compound & symmetry & method & result \\
\hline
In3Mg2Ca3 & Immm & PET-OMat-S (machine-learned potential) & Hill-averaged shear modulus GH 21.01 GPa; aggregate Young's modulus Y (VRH) 52.06 GPa; Poisson's ratio from the Hill-averaged bulk and shear moduli 0.239; longitudinal sound velocity vl (polycrystalline) 3.941 km s⁻¹; polycrystalline transverse sound velocity 2.308 km s⁻¹; Debye characteristic temperature from elastic data 253.9 K \\
Th2NAsO & P2/m & SevenNet-l3i5 (machine-learned potential) & Hill-averaged shear modulus GH 50.03 GPa; aggregate Young's modulus Y (VRH) 132.4 GPa; Poisson's ratio from the Hill-averaged bulk and shear moduli 0.323; longitudinal sound velocity vl (polycrystalline) 4.503 km s⁻¹; polycrystalline transverse sound velocity 2.303 km s⁻¹; Debye characteristic temperature from elastic data 282.8 K \\
PtMg2SrGe & I4mm & PET-MAD-S 1.6 (machine-learned potential) & Hill-averaged shear modulus GH 28.36 GPa; aggregate Young's modulus Y (VRH) 73.46 GPa; elastic constant C11 96.36 GPa; elastic constant C12 29.90 GPa; elastic constant C13 47.93 GPa; elastic constant C33 96.39 GPa \\
Sc5MgSe6 & C2/m & PET-OMat-S (machine-learned potential) & Hill-averaged shear modulus GH 32.58 GPa; aggregate Young's modulus Y (VRH) 85.60 GPa; Poisson's ratio from the Hill-averaged bulk and shear moduli 0.314; longitudinal sound velocity vl (polycrystalline) 4.982 km s⁻¹; polycrystalline transverse sound velocity 2.595 km s⁻¹; Debye characteristic temperature from elastic data 315.0 K \\
CaIr2GaSi & P4/nmm & PET-MAD-S 1.6 (machine-learned potential) & Hill-averaged shear modulus GH 52.85 GPa; aggregate Young's modulus Y (VRH) 141.3 GPa; elastic constant C11 215.8 GPa; elastic constant C12 104.7 GPa; elastic constant C13 114.4 GPa; elastic constant C33 197.1 GPa \\
AlAu4Ag4 & Cm & EAM (force field) & Hill-averaged shear modulus GH 32.08 GPa; aggregate Young's modulus Y (VRH) 88.96 GPa; maximum zone-centre phonon frequency ω_max of the modelled cell 226.9 cm-1; energy of mixing ΔE_mix (reference states: Ag8Al and Au8Al, both in space group I4/mmm) -4.774 meV/atom; Poisson's ratio from the Hill-averaged bulk and shear moduli 0.387; longitudinal sound velocity vl (polycrystalline) 3.559 km s⁻¹ \\
Ni4Pt4PdCo4 & I4/m & PET-OMat-S (machine-learned potential) & Hill-averaged shear modulus GH 82.31 GPa; aggregate Young's modulus Y (VRH) 215.1 GPa; elastic constant C11 266.2 GPa; elastic constant C12 139.0 GPa; elastic constant C13 151.6 GPa; elastic constant C33 250.7 GPa \\
Al3Ga2PAs4 & Imm2 & PET-MAD-S 1.6 (machine-learned potential) & Hill-averaged shear modulus GH 41.29 GPa; aggregate Young's modulus Y (VRH) 103.2 GPa; Poisson's ratio from the Hill-averaged bulk and shear moduli 0.250; estimated Vickers hardness (empirical correlation) 6.235 GPa; longitudinal sound velocity vl (polycrystalline) 5.502 km s⁻¹; polycrystalline transverse sound velocity 3.177 km s⁻¹ \\
ZrMgSb & I4/mmm & PET-OMat-S (machine-learned potential) & Hill-averaged shear modulus GH 32.70 GPa; aggregate Young's modulus Y (VRH) 84.81 GPa; elastic constant C11 99.93 GPa; elastic constant C12 61.78 GPa; elastic constant C13 39.11 GPa; elastic constant C33 147.9 GPa \\
AgCaF3 & R3c & SevenNet-l3i5 (machine-learned potential) & Hill-averaged shear modulus GH 17.47 GPa; aggregate Young's modulus Y (VRH) 47.54 GPa; elastic constant C11 93.01 GPa; elastic constant C12 57.00 GPa; elastic constant C13 44.99 GPa; elastic constant C33 57.61 GPa \\
Mo5W4Zr & P4/mmm & EAM (force field) & Hill-averaged shear modulus GH 106.8 GPa; aggregate Young's modulus Y (VRH) 276.9 GPa; elastic constant C11 437.1 GPa; elastic constant C12 176.0 GPa; elastic constant C13 170.2 GPa; elastic constant C33 238.0 GPa \\
Bi2Sb4O8BrCl & I4/mmm & SevenNet-0 (machine-learned potential) & Hill-averaged shear modulus GH 20.77 GPa; aggregate Young's modulus Y (VRH) 55.78 GPa; elastic constant C11 174.2 GPa; elastic constant C12 42.06 GPa; elastic constant C13 26.97 GPa; elastic constant C33 62.20 GPa \\
K3Cs3TeS2Se3 & R3 & SevenNet-0 (machine-learned potential) & Hill-averaged shear modulus GH 6.02 GPa; aggregate Young's modulus Y (VRH) 15.63 GPa; maximum zone-centre phonon frequency ω_max of the modelled cell 393.1 cm-1; energy of mixing ΔE_mix (reference states: CsKTeSe and CsKSSe, both in space group P3m1) 0.546 meV/atom; Poisson's ratio from the Hill-averaged bulk and shear moduli 0.297; longitudinal sound velocity vl (polycrystalline) 2.543 km s⁻¹ \\
SnZnAgCuS4 & I-4 & PBEsol & Hill-averaged shear modulus GH 24.07 GPa; aggregate Young's modulus Y (VRH) 65.06 GPa; energy of mixing ΔE_mix (reference states: Cu2ZnSnS4 and Ag2ZnSnS4, both in space group I-42m) 2.412 meV/atom; Poisson's ratio from the Hill-averaged bulk and shear moduli 0.352; longitudinal sound velocity vl (polycrystalline) 4.666 km s⁻¹; polycrystalline transverse sound velocity 2.232 km s⁻¹ \\
Pb2CoZnCu4Se8 & Amm2 & MACE-MPA-0 (machine-learned potential) & Hill-averaged shear modulus GH 11.64 GPa; aggregate Young's modulus Y (VRH) 32.31 GPa; maximum zone-centre phonon frequency ω_max of the modelled cell 221.2 cm-1; energy of mixing ΔE_mix (reference states: Cu2CoPbSe4 and Cu2ZnPbSe4, both in space group I-42m) -0.353 meV/atom; Poisson's ratio from the Hill-averaged bulk and shear moduli 0.388; longitudinal sound velocity vl (polycrystalline) 3.226 km s⁻¹ \\
Ga2Ti6C & Fm-3m & PET-OMat-S (machine-learned potential) & Hill-averaged shear modulus GH 37.64 GPa; aggregate Young's modulus Y (VRH) 102.8 GPa; elastic constant C11 146.3 GPa; elastic constant C12 117.8 GPa; elastic constant C44 70.55 GPa; Poisson's ratio from the Hill-averaged bulk and shear moduli 0.365 \\